Simulation summary

When a-Si16Sb20Se64 (at.%) is calculated with r2SCAN+rVV10 (remark: a learned potential made the glass), the ε∞ is 7.12 and the static dielectric constant ε0 is 13.1.
We ran r2SCAN+rVV10 on amorphous Si90Zr10 oxynitride with 20% N (remark: a learned potential made the glass) and found that its ε∞ is 2.72 and its static dielectric constant ε0 is 5.86.
When a-(ZnO)0.54(GeO2)0.26(WO3)0.2 is calculated with r2SCAN+rVV10 (remark: a learned potential made the glass; this method failed its lab check; its conductivities tend to be low), the κAF(300 K) is 0.580 W/mK and the thermal diffusivity at 300 K is 0.248 mm²/s.
We ran r²SCAN on Fe65Si35 metallic glass (at.%) (remark: a learned potential made the glass) and found that its mass density is 6.52 g/cc.